Simulation summary

the aqueous oxidation of the Si-H bond of Si(GeH3)3-H (a cluster model of SiGe) by peracetic acid with HF, 3 further explicit waters, etchant at 1 mol/L, its parts already together, one-step oxidation
functional: ωB97M-V/SMD//B3LYP-D4
remark: this method missed its lab check; the change with temperature is unreliable
activation free energy at 80 °C (largest rise from the reactants or any earlier minimum): 150.3 kJ mol⁻¹
lg(k/s⁻¹) per bond from Eyring theory at 80 °C and c(preassociated etchant) = 1 mol/L: -9.4

the aqueous cleavage of the Ge-O bond of Ge(OH)3-OGe(OH)3 (a cluster model of GeO2) by acid hydrolysis with H3O⁺, 6 further explicit waters, etchant at 1 mol/L, associative path
functional: ωB97M-V/SMD//B3LYP-D4
remark: this method missed its lab check; the change with temperature is unreliable; probably too high, as the hydronium must stay beside the bond
activation free energy at 80 °C (largest rise from the reactants or any earlier minimum): 54.7 kJ mol⁻¹
log10(k_Eyring/s⁻¹) per bond at 80 °C with 1 mol/L etchant: 4.8
activation free energy at 160 °C (largest rise from the reactants or any earlier minimum): 73.7 kJ mol⁻¹
log10(k_Eyring/s⁻¹) per bond at 160 °C with 1 mol/L etchant: 4.1